According to HSE06, S-substitutional Si in freestanding ML 2H-MoS2 has a most positive thermodynamically stable charge of 0.00 e and a lowest stable charge state of -1 e.
At the HSE06 level, substitutional P on the Si site in quartz (silicon dioxide) in P3221, No. 154 (remark: this method missed its lab check) shows a highest stable defect charge state of 1 e and a minimum stable charge state of -1 e.
At the HSE06 level, an interstitial Zn atom in zinc-blende Ge0.5Si0.5 (remark: a lower state may be missing; a further charge may be stable; a charge may not be stable; this method missed its lab check) shows a highest stable defect charge state of 2 e.
According to DD-RSH-CAM, substitutional Zn on the W site in 2H-tungsten diselenide (remark: a charge may not be stable) has a highest stable defect charge state of 1 e.
At the DD-RSH-CAM level, substitutional P on the B site in h-boron nitride in P63/mmc, No. 194 (remark: a further charge may be stable) shows a highest stable defect charge state of 2 e and a minimum stable charge state of 0.00 e.
According to DD-RSH-CAM, substitutional Cd on the C site in 4H-silicon carbide in P63mc, No. 186 (on the 2b site with 4 Si neighbours at a mean 1.88 Å) (remark: a further charge may be stable) has a highest stable defect charge state of 4 e.
At the r2SCAN+rVV10 with HSE06 band edges level, an interstitial Ti atom in zinc-blende gallium antimonide (remark: a lower state may be missing; a charge may not be stable; a further charge may be stable) shows a highest stable defect charge state of 2 e.
At the DD-RSH-CAM level, an interstitial Cr atom in zinc-blende ZnTe (remark: a lower state may be missing; this method missed its lab check) shows a highest stable defect charge state of 2 e.
According to HSE06, an interstitial Pd atom in C-type yttria (remark: a further charge may be stable; a lower state may be missing; this method missed its lab check) has a highest stable defect charge state of 4 e.
At the DD-RSH-CAM level, C on Te's site in trigonal Te in P3121 (remark: a further charge may be stable; this method missed its lab check) shows a highest stable defect charge state of 0.00 e.
At the r2SCAN+rVV10 with HSE06 band edges level, Ir on Ge's site in alpha-GeTe in R3m (remark: a further charge may be stable; this method missed its lab check) shows a highest stable defect charge state of 1 e and a minimum stable charge state of -3 e.
At the r2SCAN with HSE06 band edges level, substitutional Ni on the Sn site in rutile stannic oxide (remark: a further charge may be stable; a charge may not be stable; the carriers may be the host's own; this method missed its lab check) shows a highest stable defect charge state of 2 e.
According to DD-RSH-CAM, substitutional vanadium on the Ti site in anatase titania in I41/amd, No. 141 (remark: this method missed its lab check) has a highest stable defect charge state of 1 e and a minimum stable charge state of -1 e.
At the r2SCAN with HSE06 band edges level, an interstitial W atom in hexagonal lanthana in P-3m1, No. 164 (remark: a lower state may be missing; a further charge may be stable) shows a highest stable defect charge state of 6 e and a minimum stable charge state of 0.00 e.
At the r2SCAN with HSE06 band edges level, substitutional P on the Ga site in ordered Ga0.125Al0.875N in Cm, No. 8 (an ordered alloy) (remark: a further charge may be stable) shows a highest stable defect charge state of 2 e and a minimum stable charge state of 0.00 e.
At the HSE06 level, substitutional Fe on the In site in ordered In0.75Al0.25As in P-43m, No. 215 (an ordered alloy) (remark: this method missed its lab check) shows a highest stable defect charge state of 0.00 e and a minimum stable charge state of -1 e.
At the DD-RSH-CAM level, an interstitial Zn atom in LiNbO3-type lithium tantalate (remark: a lower state may be missing; the guest may have taken a host atom's site; a further charge may be stable; this method missed its lab check) shows a highest stable defect charge state of 2 e.
At the HSE06 level, substitutional Gd on the Al site in 2H-aluminum nitride shows a highest stable defect charge state of 1 e and a minimum stable charge state of 0.00 e.
At the r2SCAN with HSE06 band edges level, substitutional Sb on the Li site in trigonal LN (remark: a further charge may be stable) shows a highest stable defect charge state of 4 e and a minimum stable charge state of 2 e.
At the DD-RSH-CAM level, substitutional As on the S site in zinc-blende ZnS (remark: this method missed its lab check) shows a highest stable defect charge state of 2 e and a minimum stable charge state of -1 e.
According to DD-RSH-CAM, Zn on Sc's site in ScAl7N8 in Cm (an ordered alloy) (remark: a further charge may be stable; this method missed its lab check) has a highest stable defect charge state of 0.00 e and a minimum stable charge state of -1 e.
At the HSE06 level, interstitial Na in In4AsP3 in P-43m (an ordered alloy) (remark: a lower state may be missing; this method missed its lab check) shows a highest stable defect charge state of 1 e and a minimum stable charge state of 0.00 e.
At the r2SCAN with HSE06 band edges level, substitutional Ga on the Si site in hafnium orthosilicate in I41/amd, No. 141 (remark: a further charge may be stable; this method missed its lab check) shows a highest stable defect charge state of 0.00 e.
According to r2SCAN with HSE06 band edges, substitutional La on the B site in cubic boron arsenide in F-43m, No. 216 has a highest stable defect charge state of 1 e and a minimum stable charge state of 0.00 e.
At the DD-RSH-CAM level, P on O's site in ZnInGaO4 in R3m (on the 3a site with 3 Ga neighbours at a mean 1.91 Å) (remark: a lower state may be missing; a further charge may be stable; this method missed its lab check) shows a highest stable defect charge state of 5 e and a minimum stable charge state of -1 e.
According to r2SCAN+rVV10 with HSE06 band edges, substitutional Si on the P site in zinc-blende indium(III) phosphide in F-43m, No. 216 (remark: a further charge may be stable; this method missed its lab check) has a highest stable defect charge state of 0.00 e and a minimum stable charge state of -1 e.
At the HSE06 level, substitutional Si on the Pb site in tetragonal PTO shows a highest stable defect charge state of 2 e.
At the DD-RSH-CAM level, substitutional La on the Cd site in wurtzite cadmium selenide in P63mc, No. 186 (remark: a further charge may be stable; this method missed its lab check) shows a highest stable defect charge state of 1 e and a minimum stable charge state of 0.00 e.
At the HSE06 level, As on O's site in α-TeO2 in P41212 (remark: a further charge may be stable; not checked against measurements) shows a highest stable defect charge state of 3 e and a minimum stable charge state of -1 e.
At the HSE06 level, substitutional Al on the Dy site in C-type dysprosia (on the 8a site with 6 O neighbours at a mean 2.28 Å) (remark: a charge may not be stable; a further charge may be stable) shows a highest stable defect charge state of 4 e.
According to HSE06, substitutional F on the Se site in cristobalite-like germanium diselenide in I-42d, No. 122 (remark: this method missed its lab check) has a highest stable defect charge state of 1 e and a minimum stable charge state of -1 e.
At the DD-RSH-CAM level, Si on Se's site in 2H-MoSe2 in P63/mmc (remark: a further charge may be stable) shows a highest stable defect charge state of 0.00 e.